{"formula": "triclinic NaSeO₄", "sg": "P1̄, no. 2", "xc": "DFT-r2SCAN", "volume [Å³ per atom]": 14.1}
{"formula": "tetragonal Ti₂Ni₄AlGa", "sg": "P4/mmm, no. 123", "xc": "DFT-PBEsol", "lowest optical phonon at the zone centre (negative if imaginary) [cm⁻¹]": 92.63}
{"formula": "monoclinic MgCdZn₂Se₂S₂", "sg": "Cm, no. 8", "xc": "DFT-HSE06", "computed band gap [eV]": 2.46}
{"formula": "triclinic C₁₈H₁₆Cl₂N₄Pd", "sg": "P1̄, no. 2", "case": "pressurized to 1 GPa", "xc": "DD-r2SCANH", "computed band gap [eV]": 5.51}
{"formula": "tetragonal NiIn₅", "sg": "I4/mcm, no. 140", "xc": "DFT-PBEsol", "volume [Å³ per atom]": 21.7}
{"formula": "monoclinic WV₂S₂Se₄", "sg": "Cm, no. 8", "xc": "rev-vdW-DF2", "formation energy [eV per atom]": -0.78}
{"formula": "trigonal Mg₂Cd₆S₅Se₃", "sg": "P3m1, no. 156", "xc": "PET-OMat-S (machine-learned potential)", "shear modulus (Hill average) [GPa]": 17.10, "Young's modulus (Hill average) [GPa]": 46.02, "elastic constant C11 [GPa]": 74.09, "elastic constant C12 [GPa]": 41.74, "elastic constant C13 [GPa]": 33.46, "elastic constant C33 [GPa]": 82.50}
{"formula": "Re7Fe", "sg": "Fm-3m", "case": "on the lattice of Mn7Fe", "xc": "DFT-PBEsol", "density of states within about 0.2 eV of the Fermi level [states/eV per atom]": 0.597, "shear modulus (Hill average) [GPa]": 451.9, "Young's modulus (Hill average) [GPa]": 1211, "elastic constant C11 [GPa]": 1631, "elastic constant C12 [GPa]": 1070, "elastic constant C44 [GPa]": 622.0}
{"formula": "CdHgZnTe3", "sg": "I4mm", "case": "at 1 GPa", "xc": "DFT-HSE06", "density of states within about 0.2 eV of the Fermi level [states/eV per atom]": 0.317}
{"formula": "rhombohedral LaNi₂TaO₆", "sg": "R3, no. 146", "xc": "DFT-HSE06", "volume [Å³ per atom]": 11.8}
{"formula": "tetragonal PtInSi", "sg": "P4/nmm, no. 129", "case": "uniaxial [110] strain of +0.75%", "xc": "DFT-r2SCAN", "mean transverse strain [%]": -0.303}
{"formula": "hexagonal SnVS₂Se₂", "sg": "P6̄m2, no. 187", "xc": "rVV10", "density [g/cm³]": 4.932, "mean distance to the nearest neighbour [Å]": 2.620, "lattice constant a [Å]": 3.565, "lattice constant c [Å]": 11.98, "mean distance from the Sn site to its 6 nearest neighbours [Å]": 2.750}